Calculated properties

PBEsol ΔSCF on HSE06 geometries run on nitrided SiO2/4H-SiC (polar faces), O atom (bonded to 1 H at 0.97 Å and 2 Si at 1.77 to 1.80 Å; bonded to the added H; 0.9 Å into the amorphous SiO2 from the interface at the Si face (0001) of 4H-SiC) at interstitial H (charge +1; 1.4 Å into the amorphous SiO2 from the interface at the Si face (0001) of 4H-SiC) in a stack (remark: atoms' shifts narrowly missed their lab check; one small model of the interface) finished: core-level O 1s binding-energy shift (relative to the mean line inside the amorphous SiO2 without the defect) = 2.54 eV, initial-state part of the O 1s shift (relative to the mean line inside the amorphous SiO2 without the defect) = 3.01 eV, final-state (screening) part of the O 1s shift (relative to the mean line inside the amorphous SiO2 without the defect) = -0.47 eV
r2SCAN ΔSCF run on amorphous Ga-Zn-O with Ga:Zn = 5:1, O atom (neighbours Ga at 1.84 Å (which has 4 O), Ga at 1.89 Å (4 O), Ga at 1.92 Å (4 O); 2.33 Å from the defect) at an O vacancy (charge +2; the missing O was bonded to 3 Ga; nearest metals Ga at 1.9 Å, Ga at 2.2 Å, Ga at 2.3 Å, Ga at 3.0 Å and Ga at 3.5 Å) (remark: not checked against measurements; a learned potential made the glass; without the cell's charged background, about 0.2 eV higher per unit of positive charge) finished: core-level O 1s binding-energy shift (relative to its element's mean in the defect-free film) = 0.84 eV
r2SCAN ΔSCF on r2SCAN+rVV10 geometries run on clean Si-Co-Si trilayer-terminated CoSi2(111), O atom (in C4CoO4; bonded to C; O-C 1.15 Å; one of 6 alike) of reacted Co2(CO)8 (split into 2 × C4CoO4 (on Co and Si)), coverage 0.91 × 10¹⁴ cm⁻² (remark: not checked against measurements; other products may be lower) finished: core-level O 1s binding-energy shift (relative to O bonded to C in gaseous Co2(CO)8, a mean over 6 such atoms, after adding the adsorbate-free surface's work function) = -2.18 eV, initial-state part of the O 1s shift (relative to O bonded to C in gaseous Co2(CO)8, a mean over 6 such atoms, after adding the adsorbate-free surface's work function) = -0.15 eV, final-state (screening) part of the O 1s shift (relative to O bonded to C in gaseous Co2(CO)8, a mean over 6 such atoms, after adding the adsorbate-free surface's work function) = -2.03 eV
HSE06 ΔSCF on r2SCAN geometries run on amorphous In-Ga-Zn oxide (In:Ga:Zn = 10:1:1), O atom (of a hydroxyl; neighbours In at 2.08 Å (which has 3 O), In at 2.21 Å (6 O), In at 2.43 Å (5 O); H at 1.017 Å; 1.02 Å from the defect) at interstitial H (charge -1; as a hydroxyl; nearest metals In at 2.6 Å, In at 2.6 Å, In at 2.7 Å, In at 2.8 Å and In at 3.1 Å) (remark: a learned potential made the glass; it may ionize in a larger cell; metals trap two of the electrons, and in HSE06 such forms are almost never as stable as charge +1; without the cell's charged background, about 0.2 eV higher per unit of positive charge) finished: core-level O 1s binding-energy shift (relative to its element's mean in the defect-free film) = 1.17 eV
PBEsol ΔSCF on HSE06 geometries run on Hf0.5Zr0.5O2 (orthorhombic, (100) orientation) on SiO2 (amorphous), O atom (bonded to 1 Zr at 1.91 Å and 1 Hf at 1.95 Å with an angle of 154°; 2.2 Å from the defect's centre; 0.8 Å into the orthorhombic Hf0.5Zr0.5O2 from the interface) at an O vacancy (charge +2; 3.0 Å into the orthorhombic Hf0.5Zr0.5O2 from the interface) in a stack (remark: atoms' shifts narrowly missed their lab check; one small model of the interface; the alloy is an ordered stand-in) finished: core-level O 1s binding-energy shift (relative to the mean line inside the orthorhombic Hf0.5Zr0.5O2 without the defect) = -0.18 eV, initial-state part of the O 1s shift (relative to the mean line inside the orthorhombic Hf0.5Zr0.5O2 without the defect) = -0.26 eV, final-state (screening) part of the O 1s shift (relative to the mean line inside the orthorhombic Hf0.5Zr0.5O2 without the defect) = 0.08 eV
PBEsol ΔSCF on r2SCAN+rVV10 geometries run on Ru(0001)-p(2×2)-O (θ = 1/4, hcp sites), O atom (bonded to S) of intact adsorbed MeSO3H, coverage 0.99 × 10¹⁴ cm⁻² (remark: not checked against measurements; at best metastable, as a reacted form is lower) finished: core-level O 1s binding-energy shift (relative to O bonded to S in gaseous MeSO3H, 1.43 Å from its heavy neighbour, after adding the adsorbate-free surface's work function) = -1.28 eV
HSE06 ΔSCF run on non-crystalline Al2O3 layer over a non-crystalline SiO2 underlayer, O atom (bonded to 2 Al at 1.71 to 1.72 Å with an angle of 167°; 3.3 Å from the defect's centre; 4.7 Å into the amorphous Al2O3 from the interface) at an O vacancy with added 2 H (charge +4; 2.0 Å into the amorphous Al2O3 from the interface) in a stack (remark: atoms' shifts narrowly missed their lab check; one small model of the interface; includes a wider rearrangement of the stack; an unsure alignment; atoms move off their sites; the passivant doesn't stay bonded at the defect) finished: core-level O 1s binding-energy shift (relative to the mean line inside the amorphous Al2O3 without the defect) = 1.30 eV
r2SCAN ΔSCF run on a-InGaZnO (In:Ga:Zn = 5:1:6), O atom (neighbours Zn at 1.92 Å (which has 4 O), Zn at 1.96 Å (4 O), Zn at 2.01 Å (4 O), Ga at 2.10 Å (3 O); 3.09 Å from the defect) at an O vacancy holding one H (charge -1; as H on metal; the missing O was bonded to 2 In and 1 Ga; nearest metals Ga at 1.6 Å, In at 1.7 Å, In at 2.4 Å, Zn at 3.3 Å and Zn at 3.7 Å) (remark: not checked against measurements; a learned potential made the glass; it may ionize in a larger cell; metals trap two of the electrons, and in HSE06 such forms are almost never as stable as charge +1; without the cell's charged background, about 0.2 eV higher per unit of positive charge) finished: core-level O 1s binding-energy shift (relative to its element's mean in the defect-free film) = 0.18 eV
LAK ΔSCF on r2SCAN geometries run on a-InGaZnO (In:Ga:Zn = 1:1:4), O atom (of a hydroxyl; neighbours Zn at 2.04 Å (which has 4 O), Zn at 2.16 Å (6 O), Zn at 2.19 Å (4 O); H at 0.964 Å; 0.96 Å from the defect) at interstitial H (charge -1; as a hydroxyl; nearest metals Zn at 2.5 Å, Zn at 2.7 Å, Zn at 2.8 Å, Zn at 2.8 Å and Ga at 3.0 Å) (remark: a learned potential made the glass; metals trap two of the electrons, and in HSE06 such forms are almost never as stable as charge +1; without the cell's charged background, about 0.2 eV higher per unit of positive charge) finished: core-level O 1s binding-energy shift (relative to its element's mean in the defect-free film) = 0.95 eV
PBEsol ΔSCF on HSE06 geometries run on SiO2 on InGaZnO4 (both amorphous, model 2), O atom (bonded to 2 Ga at 1.88 to 1.94 Å and 1 Zn at 1.93 Å; 2.9 Å from the defect's centre; 3.5 Å into the amorphous InGaZnO4 from the interface) at an O vacancy with added 2 Cl (charge 0; 1.9 Å into the amorphous InGaZnO4 from the interface) in a stack (remark: atoms' shifts narrowly missed their lab check; one small model of the interface; includes a wider rearrangement of the stack) finished: core-level O 1s binding-energy shift (relative to the mean line inside the amorphous InGaZnO4 without the defect) = 0.29 eV, initial-state part of the O 1s shift (relative to the mean line inside the amorphous InGaZnO4 without the defect) = 0.21 eV, final-state (screening) part of the O 1s shift (relative to the mean line inside the amorphous InGaZnO4 without the defect) = 0.08 eV
HSE06 ΔSCF on r2SCAN geometries run on a-InGaZnO (In:Ga:Zn = 1:4:1), O atom (neighbours Ga at 1.87 Å (which has 4 O), Ga at 1.94 Å (6 O), Zn at 1.95 Å (4 O), Zn at 2.39 Å (5 O)), quenched structure 8, no defects (remark: not checked against measurements; a learned potential made the glass) finished: core-level O 1s binding-energy shift (relative to its element's mean in the defect-free film) = -0.41 eV
HSE06 ΔSCF on r2SCAN+rVV10 geometries run on hydroxyl-covered hexagonal La2O3(0001) bearing 10.0 OH groups per square nanometer, surface O atom (bonded to 3 La, and to Zr of the adsorbate; 0.1 Å below the adsorbate-free surface's top heavy atom) beside the adsorbed product of the step O-H* + O-Zr(C5H5)(NMe2)2* → (O)2Zr(C5H5)(NMe2)* + HNMe2 (earlier: ZrCp(NMe2)3 binds at O-H and loses NMe2 as HNMe2), coverage 0.83 × 10¹⁴ cm⁻² (remark: its lab check passed, but had no case like this; one of several forms of this termination; the surface is metastable, as it has a lower form; the substrate's O line converged slowly; the product may have lower forms; a little less sure, as it converged slowly) finished: core-level O 1s binding-energy shift (relative to the substrate's own line) = 0.55 eV
HSE06 ΔSCF run on atomistic model 2 of GeO2 on the (001) surface of germanium, O atom (bonded to 2 Ge at 1.72 to 1.81 Å with an angle of 117°; 2.5 Å from the defect's centre; 3.2 Å into the amorphous GeO2 from the interface) at an O dangling bond (backed by one Ge) (charge -1; 4.4 Å into the amorphous GeO2 from the interface) in a stack (remark: atoms' shifts narrowly missed their lab check; one small model of the interface) finished: core-level O 1s binding-energy shift (relative to the mean line inside the amorphous GeO2 without the defect) = -1.63 eV
LAK ΔSCF on r2SCAN geometries run on amorphous In-Zn-O with In:Zn = 1:2, O atom (neighbours Zn at 1.87 Å (which has 4 O), Zn at 2.06 Å (4 O), In at 2.17 Å (6 O), Zn at 2.18 Å (4 O); 2.55 Å from the defect) at interstitial H (charge -1; as H on metal; nearest metals Zn at 1.6 Å, Zn at 1.7 Å, In at 2.8 Å, Zn at 2.8 Å and Zn at 3.3 Å) (remark: not checked against measurements; a learned potential made the glass; usually not the lowest form at this charge; without the cell's charged background, about 0.2 eV higher per unit of positive charge) finished: core-level O 1s binding-energy shift (relative to its element's mean in the defect-free film) = -0.31 eV
HSE06 ΔSCF on r2SCAN+rVV10 geometries run on silanol-terminated SiO2 (α-cristobalite, (101) face) with 4.9 single ≡Si–OH sites per nm², O atom (in GeH3O3; bonded to 2 O) of the adsorbed product of the step O-GeH3* + O3 → O-GeH2(OOOH)* (earlier: Ge2H6 binds at O-H and loses GeH3 as GeH4; GeH3 = germyl), coverage 0.61 × 10¹⁴ cm⁻² (remark: not checked against measurements; the product may have lower forms; less sure, as electrons probably drifted into a level that the hole pulls down) finished: core-level O 1s binding-energy shift (relative to O bonded to 2 O in gaseous O3) = -6.45 eV
r2SCAN ΔSCF run on corundum (aluminum oxide), nearest-neighbor Y_Al–V_Al pair, charge -3, atom: O with 2 Al at 1.71 to 1.79 Å and 1 Y at 1.98 Å, 2.0 Å from the defect (remark: such values missed their lab check) finished: core-level O 1s binding-energy shift (relative to the perfect crystal) = -2.52 eV, initial-state part of the O 1s shift (relative to the perfect crystal) = -2.56 eV, final-state (screening) part of the O 1s shift (relative to the perfect crystal) = 0.04 eV
LAK ΔSCF on r2SCAN geometries run on amorphous In-Ga-Zn oxide (In:Ga:Zn = 2:1:1), O atom (of those within 4 Å) whose 1s level changes most at an O vacancy holding one H (charge -1; with two electrons trapped on metals) (remark: not checked against measurements; a learned potential made the glass; without the cell's charged background, about 0.2 eV higher per unit of positive charge; most sites may ionize in a larger cell; some sites aren't minima in HSE06; some sites include a lasting rearrangement of the glass; most sites are probably less stable than at charge +1) finished: core-level O 1s binding-energy shift (relative to its element's mean in the defect-free film, mean over 34 sites) = -0.27 eV, core-level O 1s binding-energy shift (relative to its element's mean in the defect-free film, lowest of 34 sites) = -1.02 eV, core-level O 1s binding-energy shift (relative to its element's mean in the defect-free film, highest of 34 sites) = 0.58 eV, core-level O 1s binding-energy shift (relative to its element's mean in the defect-free film, mean over the 6 sites where it's bonded to 2 In and 1 Ga) = -0.05 eV, core-level O 1s binding-energy shift (relative to its element's mean in the defect-free film, mean over the 3 sites where it's bonded to 2 In and 1 Zn) = -0.83 eV, core-level O 1s binding-energy shift (relative to its element's mean in the defect-free film, mean over the 5 sites where it's bonded to 3 In) = -0.75 eV
r2SCAN ΔSCF on r2SCAN+rVV10 geometries run on hydroxylated anatase TiO2 (001) facet with 4.7 singly coordinated OH groups per nm², O atom (bonded to H and C, and to Ti of the surface) of intact adsorbed BuOH, coverage 0.78 × 10¹⁴ cm⁻² (remark: not checked against measurements; the real surface's full reconstruction is left out) finished: core-level O 1s binding-energy shift (relative to O bonded to H and C in gaseous BuOH) = 0.44 eV, initial-state part of the O 1s shift (relative to O bonded to H and C in gaseous BuOH) = 2.33 eV, final-state (screening) part of the O 1s shift (relative to O bonded to H and C in gaseous BuOH) = -1.89 eV
HSE06 ΔSCF on r2SCAN geometries run on a-InGaZnO (In:Ga:Zn = 1:3:2), O atom (neighbours Zn at 1.84 Å (which has 3 O), Ga at 1.94 Å (5 O), In at 2.19 Å (6 O); 2.63 Å from the defect) at interstitial H (charge -1; as H on metal; nearest metals Zn at 1.8 Å, In at 2.0 Å, Zn at 2.0 Å, Ga at 3.1 Å and Zn at 3.6 Å) (remark: not checked against measurements; a learned potential made the glass; usually not the lowest form at this charge; includes a lasting rearrangement of the glass; without the cell's charged background, about 0.2 eV higher per unit of positive charge) finished: core-level O 1s binding-energy shift (relative to its element's mean in the defect-free film) = -1.03 eV
PBEsol ΔSCF on r2SCAN geometries run on cubic Y2O3 (Ia-3), Al on Y's site next to Ca on Y's site, charge -1, on the Y site with 6 O at 2.25 to 2.33 Å, atom: O with 1 Al at 1.85 Å, 2 Y at 2.38 to 2.40 Å and 1 Ca at 2.57 Å, 1.8 Å from the defect (remark: such values missed their lab check) finished: core-level O 1s binding-energy shift (relative to the perfect crystal) = -0.31 eV
LAK ΔSCF on r2SCAN geometries run on amorphous In-Ga oxide (In:Ga = 1:2), O atom (neighbours Ga at 1.87 Å (which has 4 O), Ga at 2.02 Å (3 O), In at 2.10 Å (5 O), In at 2.34 Å (6 O); 2.65 Å from the defect) at an O vacancy holding two H (charge 0; as two H on metals; the missing O was bonded to 2 Ga; nearest metals Ga at 1.7 Å, Ga at 1.9 Å, Ga at 2.6 Å, In at 3.4 Å and In at 3.5 Å) (remark: not checked against measurements; a learned potential made the glass; includes a lasting rearrangement of the glass) finished: core-level O 1s binding-energy shift (relative to its element's mean in the defect-free film) = 0.58 eV
PBEsol ΔSCF on r2SCAN geometries run on slab of orthorhombic Hf0.5Zr0.5O2 between the (001) faces of two tungsten electrodes, with a further 6.0 O atoms per square nanometre, O atom (bonded to 2 Zr at 2.13 to 2.23 Å and 2 Hf at 2.16 to 2.23 Å; 2.8 Å from the defect's centre; 4.1 Å into the orthorhombic Hf0.5Zr0.5O2 from the electrode's outer plane that the polarization points towards) at interstitial F (2.5 Å into the orthorhombic Hf0.5Zr0.5O2 from the electrode's outer plane that the polarization points towards) in a stack (remark: atoms' shifts narrowly missed their lab check; one small model of the interface; the stack has a lower, rebuilt form; includes a wider rearrangement of the stack; the shift's zero is unsure by a few tenths of an eV) finished: core-level O 1s binding-energy shift (relative to the mean line 3 to 5.5 Å from the metal in the orthorhombic Hf0.5Zr0.5O2 without the defect) = 0.22 eV, initial-state part of the O 1s shift (relative to the mean line 3 to 5.5 Å from the metal in the orthorhombic Hf0.5Zr0.5O2 without the defect) = 0.13 eV, final-state (screening) part of the O 1s shift (relative to the mean line 3 to 5.5 Å from the metal in the orthorhombic Hf0.5Zr0.5O2 without the defect) = 0.09 eV
HSE06 ΔSCF on r2SCAN geometries run on aluminum arsenide, nearest-neighbor Be_Al–O_As pair, charge 0, atom: O with 3 Al at 1.92 Å, part of the defect (remark: such values missed their lab check; one k-point can split like atoms by about 0.3 eV) finished: core-level O 1s binding-energy shift (relative to O on As's site at charge +1) = -0.28 eV
HSE06 ΔSCF run on non-crystalline Al2O3 layer over a non-crystalline In3GaZn2O8 underlayer, O atom (bonded to 3 Al at 1.76 to 1.91 Å; 2.7 Å from the defect's centre; 4.2 Å into the amorphous Al2O3 from the interface) at an O vacancy with added F (charge +1; 1.8 Å into the amorphous Al2O3 from the interface) in a stack (remark: atoms' shifts narrowly missed their lab check; one small model of the interface; includes a wider rearrangement of the stack) finished: core-level O 1s binding-energy shift (relative to the mean line inside the amorphous Al2O3 without the defect) = 0.68 eV
r2SCAN ΔSCF run on amorphous In-Zn-O with In:Zn = 5:1, O atom (of a hydroxyl; neighbours Zn at 2.02 Å (which has 4 O), In at 2.18 Å (6 O), In at 2.37 Å (6 O); H at 0.992 Å; 0.99 Å from the defect) at interstitial H (charge +1; as a hydroxyl; nearest metals Zn at 2.4 Å, In at 2.6 Å, In at 2.7 Å, In at 3.0 Å and In at 3.1 Å) (remark: a learned potential made the glass; without the cell's charged background, about 0.2 eV higher per unit of positive charge) finished: core-level O 1s binding-energy shift (relative to its element's mean in the defect-free film) = 1.46 eV
PBEsol ΔSCF on r2SCAN geometries run on Ru(0001)/a-SiO2/Ru(0001) stack with 1.1 extra O atoms per nm², O atom (bonded to 1 Si at 1.62 Å and 1 Ru at 1.98 Å with an angle of 117°; 3.2 Å from the defect's centre; 1.9 Å into the amorphous SiO2 from the electrode's outer plane) at Si on Ru's site (in the electrode's outer plane) in a stack (remark: atoms' shifts narrowly missed their lab check; one small model of the interface) finished: core-level O 1s binding-energy shift (relative to the same atom without the defect) = -0.99 eV, initial-state part of the O 1s shift (relative to the same atom without the defect) = -1.07 eV, final-state (screening) part of the O 1s shift (relative to the same atom without the defect) = 0.08 eV
HSE06 ΔSCF on r2SCAN geometries run on monoclinic ZrO2 (P21/c), Rh on Zr's site, charge -3, atom: O with 2 Zr at 2.02 to 2.14 Å and 1 Rh at 2.09 Å, 2.1 Å from the defect (remark: such values missed their lab check) finished: core-level O 1s binding-energy shift (relative to the same site in the perfect crystal) = -0.87 eV, core-level O 1s binding-energy shift (relative to the mean over O's sites in the perfect crystal) = -1.12 eV
r2SCAN ΔSCF run on amorphous In-Ga-Zn oxide (In:Ga:Zn = 2:3:1), O atom (neighbours Zn at 1.96 Å (which has 4 O), In at 2.11 Å (5 O), In at 2.23 Å (6 O), In at 2.46 Å (5 O); 2.14 Å from the defect) at an O vacancy (charge +2; the missing O was bonded to 2 In and 1 Ga; nearest metals In at 1.7 Å, Ga at 2.1 Å, In at 2.5 Å, Ga at 2.8 Å and Zn at 3.0 Å) (remark: not checked against measurements; a learned potential made the glass; includes a lasting rearrangement of the glass; without the cell's charged background, about 0.2 eV higher per unit of positive charge) finished: core-level O 1s binding-energy shift (relative to its element's mean in the defect-free film) = 0.60 eV
PBEsol ΔSCF on HSE06 geometries run on HfO2/SiO2 on a (001)-oriented silicon substrate, O atom (bonded to 3 Hf at 2.05 to 2.08 Å; 1.4 Å from the defect's centre; 2.6 Å into the amorphous HfO2 from the SiO2/HfO2 interface nearest the channel's upper face) at an O vacancy (charge 0; 1.6 Å into the amorphous HfO2 from the SiO2/HfO2 interface nearest the channel's upper face) in a stack (remark: atoms' shifts narrowly missed their lab check; one small model of the interface; atoms move off their sites; the defect has rebonded away from its first site; a final state kept from drawing electrons into an empty level; without the defect, a final state kept from drawing electrons into an empty level) finished: core-level O 1s binding-energy shift (relative to the same atom without the defect) = 0.01 eV, initial-state part of the O 1s shift (relative to the same atom without the defect) = 0.03 eV, final-state (screening) part of the O 1s shift (relative to the same atom without the defect) = -0.02 eV
LAK ΔSCF on r2SCAN geometries run on In2O3 in the amorphous phase, O atom (of a hydroxyl; neighbours In at 2.11 Å (which has 5 O), In at 2.25 Å (4 O), In at 2.46 Å (5 O); H at 1.027 Å; 1.03 Å from the defect) at interstitial H (charge -1; as a hydroxyl; nearest metals In at 2.5 Å, In at 2.7 Å, In at 2.8 Å, In at 2.9 Å and In at 2.9 Å) (remark: a learned potential made the glass; it may ionize in a larger cell; metals trap two of the electrons, and in HSE06 such forms are almost never as stable as charge +1; includes a lasting rearrangement of the glass; without the cell's charged background, about 0.2 eV higher per unit of positive charge) finished: core-level O 1s binding-energy shift (relative to its element's mean in the defect-free film) = 0.69 eV
LAK ΔSCF on r2SCAN geometries run on amorphous In-Ga-O with In:Ga = 2:1, O atom (neighbours Ga at 1.95 Å (which has 5 O), In at 2.13 Å (6 O), In at 2.16 Å (6 O), In at 2.22 Å (6 O)), quenched structure 7, no defects (remark: not checked against measurements; a learned potential made the glass) finished: core-level O 1s binding-energy shift (relative to its element's mean in the defect-free film) = 0.17 eV
r2SCAN ΔSCF run on amorphous Ga-Zn-O with Ga:Zn = 1:1, O atom (neighbours Ga at 1.83 Å (which has 4 O), Zn at 1.88 Å (3 O), Zn at 1.95 Å (4 O)), quenched structure 3, no defects (remark: not checked against measurements; a learned potential made the glass) finished: core-level O 1s binding-energy shift (relative to its element's mean in the defect-free film) = -0.11 eV